First-principles data

When Si0.5Ge0.5 (alloy, amorphous) is measured, the optical gap is 1.43 eV (film, hydrogenated a-Si,Ge:H, about 50 at.% Ge, magnetron sputtered, Tauc plot). wurtzite Si0.5Ge0.5 (+2.4% shear, axes [11-20] and [0001]) was studied in RS-DDH, where its calculated bandgap equals 0.82 eV.
RbSrRhF6 in P312 was studied in r2SCAN meta-GGA, where its calculated min. direct gap equals 2.573 eV.